Calculations on a surface Ti atom (bonded to 4 O, and to O of the adsorbate; 1.6 Å below the adsorbate-free surface's top heavy atom) beside the adsorbed product of the step OH* + HCOOH → O2CH* + H2O on (001)-oriented anatase TiO2 after surface hydroxylation (4.7 × 10¹⁴ terminal OH groups/cm²) (coverage 0.78 per nm²) with r2SCAN+rVV10 (remark: the real surface's full reconstruction is left out; the product may have lower forms) yield a smallest bonded Ti–O distance of 1.68 Å, a longest Ti-O bond distance of 2.01 Å and a bond length between surface Ti and adsorbate O of 2.05 Å. Calculations on a Ti atom (in C6H15O3Ti; bonded to 3 O, and to 2 O of the surface) of the adsorbed product of the step O-Ti(OiPr)3* + H2O → O-Ti(OH)(OiPr)2* + iPrOH (earlier: Ti(OiPr)4 binds at O-H and loses OiPr as iPrOH) on amorphous InGaZnO4 surface at a coverage of 6.9 OH per nm² (coverage 0.86 per nm²) with r2SCAN+rVV10 (remark: one small patch, and a learned potential made the glass; the surface is metastable, as it has a lower form; the product may have lower forms) yield a smallest bonded Ti–O distance of 1.81 Å, a longest Ti-O bond distance of 2.06 Å, a minimum adsorbate–substrate bond length d(Ti–O) of 1.78 Å, a largest Ti(adsorbate)–O(surface) bond distance of 2.00 Å and a height relative to the topmost heavy atom of the surface before adsorption of 0.0 Å.